Crystal	Symmetry	System	Theory	Remark	me* [mₑ]
BaLuCuS2Se	Cmcm	-	DFT-r2SCAN	-	0.60
lutetium sulfide (Lu2S3)	Pnma	-2% uniaxial strain along [001]	DFT-PBEsol	-	0.38
Na4MgSi2Se6	C2	-	LAK	-	0.84
C6H5N3OSe	P2_1	at 6 GPa	r2SCAN+D3(BJ)	-	3.49
VS2H	R3m	+3% uniaxial strain along [1-100], other dimensions held	DFT (LDA)	doubtful	1.41
HfZr3O8 (hafnium zirconium oxide)	C222	-	DFT-r2SCAN	-	0.65
C2HgN2Se2	P21/c	-	r2SCAN+D3(BJ)	-	1.05
C20H16Br2	P-1	-1.6% biaxial strain in the (001) plane	r2SCAN+rVV10	-	1.40
Cd3Sn2Se3TeS	Cm	on the lattice of Cd3Zn2Se3TeS	BEEF-vdW	-	0.25
MgZnSn2O6 (magnesium zinc tin oxide)	R3	-	DFT-r2SCAN	-	0.27
RuFeP4 (ruthenium iron phosphide)	P2/m	-	DFT (LDA)	doubtful: the gap is so narrow that the bands may be inverted	1.20
Sr3TaN3	Cmcm	-	vdW-DF2	-	0.83
SOCl2	P21/c	-	HSE06+D3	-	2.99
BeNa2GeS4	I-4	on the lattice of BeAg2GeS4	DFT-PBEsol	-	1.54
Na2Bi2O2SSe	Cm	-	DFT-PBEsol	doubtful: it relaxed to a cell whose proportions differ from the given one's by over 8%	0.24
PbB2HfO6	R-3	-	HSEsol	-	0.69
CuNCO	Cm	-	DFT-PBEsol	-	1.43
Hg3GeO4	P1	-	TASK	-	0.62
montroydite (mercuric oxide)	Pnma	-1.6% uniaxial strain along [010]	rev-vdW-DF2	-	1.20
ZrPt2Se6 (zirconium platinum selenide)	C2/m	-1.2% biaxial strain in the (001) plane	TM	doubtful	0.45
Li2Ta2SeTe3	P3m1	-	DFT (LDA)	-	0.41
cubic BaZrO3	Pm-3m	-3% biaxial strain in the (110) plane	HISS	-	0.47
CsK2Au3C6	C2/m	-	DFT-PBEsol	-	0.39
CI3F3Si	C2/m	-	r2SCAN+D3(BJ)	-	1.14
Cu4P3Te4	P-1	-	DFT-PBEsol	doubtful: the gap is so narrow that the bands may be inverted	0.38
MnGe4S5	I4	-	DFT-r2SCAN	not the ground state; doubtful	0.35
BaSiSe3	C2/m	-	DFT-PBEsol	doubtful	0.71
Cs2SnO2 (cesium tin oxide)	P-1	-	DFT-PBEsol	-	0.79
AuInS2 (gold indium sulfide)	P4_2/m	-	DFT-r2SCAN	-	0.95
Na4CdAs2	R-3m	+2.4% biaxial strain in the (0001) plane, other dimensions held	TASK	-	0.26
Cs2CdClI3	Immm	-	DFT-PBEsol	-	0.44
SrPb2Te3	P-3m1	on the lattice of SrSn2Te3	OFR2	-	0.19